DFT results

crystal & space group & system & functional & result \\
\hline
CuAg3Ge4P4S4 & R3m & - & PBEsol & density of states within about 0.4 eV of the Fermi level 0.147 states/eV per atom; shear modulus (Hill average) 25.98 GPa; Young's modulus (Hill average) 69.97 GPa; elastic constant C11 100.3 GPa; elastic constant C12 55.85 GPa; elastic constant C13 59.34 GPa \\
Co2 Hf3 Si4 & C2/m, #12 & neutral Co vacancy, 27-site supercell & HSE06 & density of states within about 0.4 eV of the Fermi level 0.359 states/eV per atom \\
Ca1 Co1 O1 & P4_2/mmc, #131 & - & r2SCAN & density of states within about 0.4 eV of the Fermi level 0.433 states/eV per atom; spin polarisation near the Fermi level -90.84 %; largest spin moment on one atom 1.345 μB \\
S7 Se1 V1 W3 & P3m1, #156 & neutral W vacancy (site 3 of 3), 36-site supercell & r2SCAN+D3(BJ) & density of states within about 0.4 eV of the Fermi level 0.254 states/eV per atom; spin polarisation near the Fermi level -18.46 %; net spin moment of the cell 2.94 μB; largest spin moment on one atom 0.954 μB \\
Au5 Hf3 & P4/mmm, #123 & neutral Au vacancy (site 2 of 3), 32-site supercell & PBEsol & density of states within about 0.4 eV of the Fermi level 0.548 states/eV per atom \\
Au1 Cu3 & P6_3/mmc, #194 & Ni on the Cu site, 1 of 18 replaced & HSE06 & density of states within about 0.4 eV of the Fermi level 0.245 states/eV per atom \\
Ca2Ru2O7 & I41/amd & Zn substituting for Ru, 1 in 8 & r2SCAN & density of states within about 0.4 eV of the Fermi level 0.683 states/eV per atom \\
Ba2 Ga1 Si3 & Fmmm, #69 & - & r2SCAN+SOC & density of states within about 0.4 eV of the Fermi level 0.453 states/eV per atom \\
Au1 Cu9 Pt2 & P4/mmm, #123 & neutral Cu vacancy (site 2 of 4), 48-site supercell & r2SCAN & density of states within about 0.4 eV of the Fermi level 0.338 states/eV per atom \\
paramontroseite vanadium dioxide & Pnma, #62 & Mn on the vanadium site, dopant: Mn, 12.5% & r2SCAN & density of states within about 0.4 eV of the Fermi level 0.357 states/eV per atom; spin polarisation near the Fermi level 99.48 %; net spin moment of the cell 10 μB; largest spin moment on one atom 3.127 μB \\
ordered Sn0.125Ge0.25Si0.625 & P3m1, #156 & neutral Sn vacancy (next to 3 Ge and 1 Si), 48-site supercell & LDA & density of states within about 0.4 eV of the Fermi level 0.152 states/eV per atom \\
Ti5Nb4 & Fmmm & - & r2SCAN+D3(BJ) & density of states within about 0.4 eV of the Fermi level 1.540 states/eV per atom \\
C3 N4 Zr7 & C2/m, #12 & neutral interstitial N, 42-site supercell & HSE06 & density of states within about 0.4 eV of the Fermi level 0.215 states/eV per atom \\
As1 Pd5 Zr1 & P4/mmm, #123 & neutral As vacancy, 28-site supercell & r2SCAN+D3(BJ) & density of states within about 0.4 eV of the Fermi level 0.242 states/eV per atom \\
Ni3 Pd1 Sc4 & R-3m, #166 & Au on the Pd site, 1 of 4 replaced & HSE06 & density of states within about 0.4 eV of the Fermi level 0.524 states/eV per atom \\
Ge1 La1 Zn3 & Fmm2, #42 & - & PBEsol+D3(BJ) & density of states within about 0.4 eV of the Fermi level 0.289 states/eV per atom \\